{"compound": "amorphous SiO2 with 4.1 OH per nm²", "system": "etch step (*O)2Si(OH)2 + H2O(g) + H2O(g) → (*O)Si(OH)3 + *OH + H2O(g) (H2O breaking the Si-O back bond, with a second H2O as the proton's relay), at a site where one Si atom starts bonded to O at 1.60, O at 1.63, O at 1.64, O at 1.64 Å, 1.45 nm² cell", "method": "ωB97M-V//r2SCAN+rVV10 with a CCSD(T) cluster correction", "remark": "not checked against measurements; one patch of a glass that a learned potential made; one site of one small amorphous model; the surface is metastable, as it has a lower form", "co-adsorption energy of both molecules before reaction (negative if bound) [eV]": -1.22}